α-cristobalite SiO2(101) with 4.9 single silanols per nm², reaction Y-O-H* + Sn(NMe2)4 → Y-O-Sn(NMe2)3* + HNMe2 (next cycle's ligand exchange; following O-H* + YCp3 → O-Y(C5H5)2* + CpH and then O-Y(C5H5)2* + H2O → O-Y(C5H5)(OH)* + CpH and then O-Y(C5H5)(OH)* + H2O → O-Y(OH)2* + CpH; the grafted Y is bonded to three O and one OH of the surface), 1.63 nm² cell by r2SCAN+rVV10 (remark: not checked against measurements; a surface group had already gained or lost an atom, unlike in the equation; the starting fragment isn't quite the equation's) → ΔE_ads of the pre-reaction complex (negative when bound) -1.95 eV, reaction energy after byproduct desorption, relative to the separated reactants -1.65 eV, E(adsorbed products before desorption) − E(separated reactants) -2.77 eV, energy of desorption of the volatile reaction product 1.12 eV